Simulation summary

crystal & symmetry & case & method & distance from the Pd atom to its nearest neighbour, N (charge -1) [Å] & displacement of the Pd atom from the lattice site (charge -1) [Å] & distance from the Pd atom to its nearest neighbour, N (charge -2) [Å] & displacement of the Pd atom from the lattice site (charge -2) [Å] & distance from the Pd atom to its nearest neighbour, N (charge -3) [Å] & displacement of the Pd atom from the lattice site (charge -3) [Å] \\
\hline
Si$_2$CN$_4$ (silicon carbodiimide nitride) & Aea2 & Pd$_\text{Si}$ & DD-RSH-CAM & 1.96 & 0.45 & 2.09 & 0.51 & 2.11 & 0.78 \\